Calculated properties

[LDA] ordered Sn₀.₂Si₀.₈C [P3m1]: effective mass of electrons = 0.42 mₑ
[r²SCAN] Al₃B₅N₈ [Imm2], under an applied pressure of 1.5 GPa: effective mass of electrons = 0.86 mₑ
[PBE] PZT 50/50 [I4/m] (remark: doubtful): effective mass of electrons = 0.84 mₑ
[LDA] MgZn2O3 [Cm], -1% biaxial strain in the (001) plane: effective mass of electrons = 0.22 mₑ
[PBE] SnSiO4 [P21], on the lattice of GeSiO4: effective mass of electrons = 0.52 mₑ
[PBEsol] InGaO₃ [Cm], -0.8% uniaxial strain parallel to [001]: effective mass of electrons = 0.18 mₑ
[vdW-DF] potassium dichloroargentate [P4/mmm]: effective mass of electrons = 0.36 mₑ
[r²SCAN] Y2ScIn3N6 [C2]: effective mass of electrons = 0.19 mₑ
[PBEsol] Sc₂GaAlO₆ [R3], under an applied pressure of 7.5 GPa (remark: doubtful: the result may have an error that comes from the set-up or the analysis): effective mass of electrons = 2.96 mₑ
[PBE] ordered Ba₀.₅Ca₀.₅F₂ [R3̄m], at the lattice parameters of SrCaF₄ (remark: doubtful): effective mass of electrons = 0.53 mₑ
[PBEsol] SnGeTe2 [Cm] (remark: doubtful: the gap is so narrow that the bands may be inverted): effective mass of electrons = 0.11 mₑ
[PW91] In4Ga3P5As2 [R3m] (remark: doubtful: the gap is so narrow that the bands may be inverted): effective mass of electrons = 0.02 mₑ